Simulation summary

compound & space group & functional & result \\
\hline
orthorhombic Nb$_{2}$BC & Cmcm, #63 & r2SCAN, from the optical spectrum & ω$_{p}$,intra 4.80 eV \\
orthorhombic MgB$_{4}$ & Pnma, #62 & AMSET without the carriers' screening of phonons (r2SCAN's bands fitted to HSE06's, with spin-orbit coupling) & relative contribution of polar optical phonons to hole scattering in the pure crystal at 600 K 99 %; p-type power factor anisotropy at 600 K (AMSET, best-axis peak over worst-axis value at the same doping) 2.9; maximum p-type power factor along the best axis at 600 K from AMSET 12.1 μW/(cm K²); AMSET electrical conductivity at 600 K for a hole concentration of 10¹⁹ cm⁻³ 84 S/cm; μ$_{p}$ from AMSET at 600 K and 10¹⁹ holes/cm³ 52 cm²/(V s) \\